{"compound": "Mo substituting for Al at the Σ3 (111)[1-10] symmetric tilt grain boundary in NiAl with the CsCl structure", "system": "one solute per 0.57 nm² of boundary area", "method": "DFT-r2SCAN", "remark": "not checked against measurements", "solute-induced change in the work of separation per solute atom in the Rice-Wang model, lowest-energy site on either fracture surface (negative = embrittling) [eV]": 0.02, "solute-induced change in work of separation, with the solute at its most stable site on either fracture surface [J/m²]": 0.01, "ΔE_seg,surf vs substitutional site in bulk NiAl, most stable site on either fracture surface, negative if bound [eV]": -0.79}
{"compound": "ruthenium substituted for titanium at the (131) twin boundary in C54-structured TiSi₂", "system": "0.73 nm² of boundary area per solute atom, cell axes in order of increasing length a, b, c", "method": "DFT-PBEsol", "remark": "not checked against measurements", "solute-induced change in the work of separation per solute atom in the Rice-Wang model, lowest-energy site on either fracture surface (negative = embrittling) [eV]": -0.60}
{"compound": "sulfur on Mo sites in the tetragonal MoSi₂(110) / Ta-terminated WC-type TaN(0001) coincidence interface", "system": "areal solute density 1/0.71 nm⁻², commensurate 4:9 surface cells, θ = 0.1°, ε(TaN) = 2.8%, 2.5%", "method": "DFT-PBEsol", "remark": "the same calculation in r2SCAN missed its lab check; an idealized interface, with no sites tried inside the TaN; the conductor would break within itself first", "effect of solute on work of separation, per solute atom, Rice-Wang (positive = cohesion-enhancing, negative = embrittling), MoSi₂-side fracture surface carrying the solute [eV]": -2.75}
{"compound": "Mn at the Σ17 (410)[001] symmetric tilt grain boundary in fcc Cu", "system": "one solute atom per 0.79 nm²", "method": "DFT-r2SCAN", "remark": "only its sign was checked against measurements", "solute-induced change in the work of separation per solute atom in the Rice-Wang model, lowest-energy site on either fracture surface (negative = embrittling) [eV]": 0.38, "solute-induced change in work of separation, with the solute at its most stable site on either fracture surface [J/m²]": 0.08}
{"compound": "O interstitial at the (211) twin boundary of C11b-type MoSi₂", "system": "one solute per 0.85 nm² of boundary area", "method": "RPBE", "remark": "not checked against measurements", "free-surface minus interface segregation energy per solute atom (Rice-Wang, negative = embrittling), with the solute at its as-cleaved surface site [eV]": -1.98}
{"compound": "N at the coincidence interface of Rh(111) with β-Si3N4(0001)", "system": "one solute atom per 1.56 nm², matched at 25:3 surface cells, rotated by 30°, Si3N4 strained by 2% and 2%", "method": "DFT-PBEsol", "remark": "the same calculation in r2SCAN missed its lab check; an idealized interface, with no sites tried inside the Si3N4; includes a transfer of charge that parted faces wouldn't have", "effect of solute on work of separation, per solute atom, Rice-Wang (positive = cohesion-enhancing, negative = embrittling), Si₃N₄-side fracture surface carrying the solute [eV]": 0.73}
{"compound": "Si substituting for Al at the coincidence interface of RuAl(110) with Si-terminated 3C-SiC(111)", "system": "areal solute density 1/1.64 nm⁻², commensurate 13:20 surface cells, θ = 16.1°, ε(SiC) = 0.8%, -1.3%", "method": "DFT-PBEsol", "remark": "the same calculation in r2SCAN missed its lab check; an idealized interface, with no sites tried inside the SiC", "effect of solute on work of separation, per solute atom, Rice-Wang (positive = cohesion-enhancing, negative = embrittling), RuAl-side fracture surface carrying the solute [eV]": 0.13}
{"compound": "H at the Rh Σ3 (112)[1-10] symmetric tilt GB (fcc)", "system": "one solute per 0.71 nm² of boundary area", "method": "DFT-r2SCAN", "remark": "only its sign was checked against measurements", "solute-induced change in the work of separation per solute atom in the Rice-Wang model, lowest-energy site on either fracture surface (negative = embrittling) [eV]": -0.62, "solute-induced change in work of separation, with the solute at its most stable site on either fracture surface [J/m²]": -0.14}
{"compound": "S substituting for Si at the coincidence interface of B20 CoSi(001) with Ru(0001)", "system": "one solute atom per 0.96 nm², matched at 5:15 surface cells, rotated by 11.6°, Ru strained by 2.5% and -1.4%", "method": "DFT-PBEsol", "remark": "the same calculation in r2SCAN missed its lab check; an idealized interface, with no sites tried inside the Ru; the interface was relaxed in a higher electronic state; the conductor would break within itself first", "Rice-Wang ΔW_sep per solute, solute retained on the cleaved Ru surface (< 0 embrittling) [eV]": -0.83}
{"compound": "S_Al substitutional defect at the NiAl(110)/Ru(0001) coincidence-lattice interface", "system": "area per solute 0.93 nm², surface cell ratio 8:15, relative rotation 30°, residual Ru strain -0.2% / -2.2%", "method": "RPBE", "remark": "the same calculation in r2SCAN missed its lab check; an idealized interface, with no sites tried inside the Ru; the conductor would break within itself first", "Rice-Wang ΔW_sep per solute, solute retained on the cleaved Ru surface (< 0 embrittling) [eV]": -1.98}
{"compound": "Nb at the Cu/β-Si₃N₄ coincidence phase boundary, (111) plane of Cu against (0001) plane of β-Si₃N₄", "system": "areal solute density 1/0.50 nm⁻², commensurate 9:1 surface cells, θ = 0°, ε(Si₃N₄) = -0.3%, -0.3%", "method": "DFT-PBEsol", "remark": "the same calculation in r2SCAN missed its lab check; an idealized interface, with no sites tried inside the Si3N4; the conductor would break within itself first; the fracture surfaces are metastable; includes a transfer of charge that parted faces wouldn't have", "effect of solute on work of separation, per solute atom, Rice-Wang (positive = cohesion-enhancing, negative = embrittling), Si₃N₄-side fracture surface carrying the solute [eV]": -0.80}
{"compound": "N interstitial solute at the Sigma 3 (112) symmetric tilt grain boundary with [1-10] tilt axis in CsCl-type RhAl", "system": "one solute per 0.87 nm² of boundary area", "method": "DFT-PBEsol", "remark": "not checked against measurements", "solute-induced change in the work of separation per solute atom in the Rice-Wang model, lowest-energy site on either fracture surface (negative = embrittling) [eV]": -0.56}
{"compound": "Cl at the Ir Σ3 (111)[1-10] symmetric tilt GB (fcc)", "system": "one solute per 0.77 nm² of boundary area", "method": "DFT-PBEsol", "remark": "only its sign in r2SCAN was checked against measurements", "solute-induced change in the work of separation per solute atom in the Rice-Wang model, lowest-energy site on either fracture surface (negative = embrittling) [eV]": -5.83}
{"compound": "S substituted for W at the (211) twin boundary of C11b-type WSi₂", "system": "one solute per 0.85 nm² of boundary area", "method": "DFT-PBEsol", "remark": "not checked against measurements", "solute-induced change in the work of separation per solute atom in the Rice-Wang model, lowest-energy site on either fracture surface (negative = embrittling) [eV]": -3.01}
{"compound": "interstitial C at a Σ5 (210)[001] symmetric tilt grain boundary in C1-structured NiSi₂", "system": "one solute per 1.30 nm² of boundary area", "method": "RPBE", "remark": "not checked against measurements; the cut leaves faces that lie above the crystal's plain ones", "free-surface minus interface segregation energy per solute atom (Rice-Wang, negative = embrittling), with the solute at its as-cleaved surface site [eV]": 0.49}
{"compound": "interfacial H in the Ru(0001)/Ti-TiN(111) coincidence interface (Ti-terminated TiN)", "system": "areal solute density 1/1.01 nm⁻², commensurate 16:13 surface cells, θ = 13.9°, ε(TiN) = 0.3%, 0.3%", "method": "DFT-PBEsol", "remark": "the same calculation in r2SCAN missed its lab check; an idealized interface, with no sites tried inside the TiN; the conductor would break within itself first", "effect of solute on work of separation, per solute atom, Rice-Wang (positive = cohesion-enhancing, negative = embrittling), TiN-side fracture surface carrying the solute [eV]": -1.01}
{"compound": "interstitial N at the coincidence interface of B20 CoSi(001) with Ti-terminated TiN(111)", "system": "areal solute density 1/1.15 nm⁻², commensurate 6:15 surface cells, θ = 0°, ε(TiN) = 1.5%, -2.4%", "method": "RPBE", "remark": "the same calculation in r2SCAN missed its lab check; an idealized interface, with no sites tried inside the TiN; the interface was relaxed in a higher electronic state; the conductor would break within itself first", "effect of solute on work of separation, per solute atom, Rice-Wang (positive = cohesion-enhancing, negative = embrittling), TiN-side fracture surface carrying the solute [eV]": -1.88}
{"compound": "interstitial H at the coincidence interface of Al-terminated θ-CuAl2(001) with TiN(001)", "system": "one solute atom per 0.72 nm², matched at 1:4 surface cells, rotated by 0°, TiN strained by 0.3% and 0.3%", "method": "DFT-PBEsol", "remark": "the same calculation in r2SCAN missed its lab check; an idealized interface, with no sites tried inside the TiN", "effect of solute on work of separation, per solute atom, Rice-Wang (positive = cohesion-enhancing, negative = embrittling), TiN-side fracture surface carrying the solute [eV]": 0.57}
{"compound": "Sb_Si substitution at the CSL Σ5 (310)[001] symmetric tilt boundary in CaF2-structured CoSi₂", "system": "one solute per 0.89 nm² of boundary area", "method": "DFT-PBEsol", "remark": "not checked against measurements; the fracture surfaces are metastable", "free-surface minus interface segregation energy per solute atom (Rice-Wang, negative = embrittling), with the solute at its as-cleaved surface site [eV]": 0.04}
{"compound": "F at the Rh(111)/3C-SiC(111) coincidence interface with Si-terminated SiC", "system": "areal solute density 1/0.75 nm⁻², commensurate 4:3 surface cells, θ = 30°, ε(SiC) = 0.7%, 0.7%", "method": "DFT-r2SCAN", "remark": "this method missed its lab check; an idealized interface, with no sites tried inside the SiC; the conductor would break within itself first", "Rice-Wang ΔW_sep per solute, solute retained on the cleaved Rh surface (< 0 embrittling) [eV]": -1.42, "change in ideal work of separation per area, solute remaining on the Rh surface [J/m²]": -0.30}
{"compound": "Ni at the (10-12)[1-210] symmetric tilt grain boundary of hcp Ru", "system": "one solute per 0.69 nm² of boundary area", "method": "DFT-r2SCAN", "remark": "only its sign was checked against measurements", "free-surface minus interface segregation energy per solute atom (Rice-Wang, negative = embrittling), with the solute at its as-cleaved surface site [eV]": 0.13, "Δ(2γ_int), solute left at its as-cleaved site [J/m²]": 0.03}
{"compound": "Mg substituting for Cu at the Σ5 (310)[001] symmetric tilt grain boundary in θ-CuAl2", "system": "one solute atom per 0.91 nm²", "method": "DFT-PBEsol", "remark": "not checked against measurements", "solute-induced change in the work of separation per solute atom in the Rice-Wang model, lowest-energy site on either fracture surface (negative = embrittling) [eV]": -1.68}
{"compound": "B at the Σ5 (210)[001] symmetric tilt grain boundary in bcc Mo", "system": "one solute atom per 0.89 nm²", "method": "DFT-r2SCAN", "remark": "only its sign was checked against measurements", "solute-induced change in the work of separation per solute atom in the Rice-Wang model, lowest-energy site on either fracture surface (negative = embrittling) [eV]": 0.21, "solute-induced change in work of separation, with the solute at its most stable site on either fracture surface [J/m²]": 0.04}
{"compound": "Cl at the Ru(0001)/β-Si₃N₄(0001) coincidence interface", "system": "areal solute density 1/1.58 nm⁻², commensurate 25:3 surface cells, θ = 30°, ε(Si₃N₄) = 2.6%, 2.6%", "method": "DFT-PBEsol", "remark": "the same calculation in r2SCAN missed its lab check; an idealized interface, with no sites tried inside the Si3N4; includes a transfer of charge that parted faces wouldn't have", "effect of solute on work of separation, per solute atom, Rice-Wang (positive = cohesion-enhancing, negative = embrittling), Si₃N₄-side fracture surface carrying the solute [eV]": -2.91}
{"compound": "C at the coincidence interface of Ru(0001) with N-terminated WC-type TaN(0001)", "system": "one solute atom per 1.01 nm², matched at 16:13 surface cells, rotated by 13.9°, TaN strained by 2.2% and 2.2%", "method": "DFT-r2SCAN", "remark": "this method missed its lab check; an idealized interface, with no sites tried inside the TaN; the fracture surfaces are metastable", "effect of solute on work of separation, per solute atom, Rice-Wang (positive = cohesion-enhancing, negative = embrittling), TaN-side fracture surface carrying the solute [eV]": 0.25, "solute-induced change in the work of separation per unit area, with the solute left on the TaN fracture surface [J/m²]": 0.04}
{"compound": "N at an interstitial site of the Σ5 (310)[001] symmetrical tilt boundary in CsCl-structured IrAl", "system": "one solute per 0.85 nm² of boundary area", "method": "RPBE", "remark": "not checked against measurements", "free-surface minus interface segregation energy per solute atom (Rice-Wang, negative = embrittling), with the solute at its as-cleaved surface site [eV]": 0.08}
{"compound": "S substituting for Al at the Σ3 (112)[1-10] symmetric tilt grain boundary in RuAl with the CsCl structure", "system": "one solute per 0.87 nm² of boundary area", "method": "DFT-r2SCAN", "remark": "not checked against measurements; the host has moments that may be an artifact", "solute-induced change in the work of separation per solute atom in the Rice-Wang model, lowest-energy site on either fracture surface (negative = embrittling) [eV]": -1.86, "solute-induced change in work of separation, with the solute at its most stable site on either fracture surface [J/m²]": -0.34, "ΔE_seg,surf vs substitutional site in bulk RuAl, most stable site on either fracture surface, negative if bound [eV]": -2.11}
{"compound": "Si at the coincidence interface of Rh(111) with Ti-terminated TiN(111)", "system": "one solute atom per 1.00 nm², matched at 16:13 surface cells, rotated by 13.9°, TiN strained by -0.4% and -0.4%", "method": "RPBE", "remark": "the same calculation in r2SCAN missed its lab check; an idealized interface, with no sites tried inside the TiN; the conductor would break within itself first", "effect of solute on work of separation, per solute atom, Rice-Wang (positive = cohesion-enhancing, negative = embrittling), TiN-side fracture surface carrying the solute [eV]": 0.85}
{"compound": "Si at the Cu(111)/TaN(0001) coincidence interface with N-terminated WC-type TaN", "system": "areal solute density 1/0.66 nm⁻², commensurate 4:3 surface cells, θ = 30°, ε(TaN) = -0.6%, -0.6%", "method": "DFT-PBEsol", "remark": "the same calculation in r2SCAN missed its lab check; an idealized interface, with no sites tried inside the TaN; the fracture surfaces are metastable", "effect of solute on work of separation, per solute atom, Rice-Wang (positive = cohesion-enhancing, negative = embrittling), TaN-side fracture surface carrying the solute [eV]": -0.76}
{"compound": "interstitial C at the coincidence interface of tetragonal MoSi2(110) with two sheets of graphene", "system": "one solute atom per 0.71 nm², matched at 4:13 surface cells, rotated by 13.9°, graphene strained by 2.1% and 1.8%", "method": "RPBE+D4", "remark": "the same calculation in r2SCAN missed its lab check; an idealized interface, with no sites tried inside the graphene", "segregation-induced change in the ideal work of separation per solute atom left on the graphene side (Rice-Wang, negative = embrittling) [eV]": 5.65}
{"compound": "interstitial H at the coherent interface of C54 TiSi2(001) with O-terminated α-quartz SiO2(0001)", "system": "a single solute atom per 0.59 nm², 1:1 in-plane cell ratio, misoriented by 0.1°, SiO₂ strained -2.9%/-3.4%, shortest axis taken as a and longest as c", "method": "RPBE", "remark": "the same calculation in r2SCAN missed its lab check; an idealized interface, with no sites tried inside the SiO2; the conductor would break within itself first; the fracture surfaces are metastable; the bare oxygen-rich face may have a lower form", "effect of solute on work of separation, per solute atom, Rice-Wang (positive = cohesion-enhancing, negative = embrittling), TiSi₂-side fracture surface carrying the solute [eV]": -0.59}
{"compound": "Co segregated to the coincidence interface between Mo(001) and TiN(001)", "system": "areal solute density 1/0.79 nm⁻², commensurate 8:9 surface cells, θ = 45°, ε(TiN) = -0.7%, -0.7%", "method": "RPBE", "remark": "the same calculation in r2SCAN missed its lab check; an idealized interface, with no sites tried inside the TiN", "effect of solute on work of separation, per solute atom, Rice-Wang (positive = cohesion-enhancing, negative = embrittling), TiN-side fracture surface carrying the solute [eV]": 4.08}